With r²SCAN, we obtain for a (010)-oriented surface of monoclinic ordered Si0.5Ge0.5 (Cm, no. 8) (d_slab = 7.9 Å, hydrogen termination) a distance between the film's outermost nuclei other than H of 5.883 Å and a shortest distance between two atoms other than H of 2.340 Å.

Calculations on a (10-10)-oriented surface of trigonal ordered Si0.5Sn0.5 (P-3m1, no. 164) (d_slab = 7.3 Å, hydrogen termination) with HSE06 yield a distance between the film's outermost nuclei other than H of 6.067 Å and a shortest distance between two atoms other than H of 2.334 Å.